Simulation summary

Within HSE06, the (100) surface of RhPd2Cu5 (space group I4/mmm) (7.6 Å film) is found to have a work function of 4.74 eV.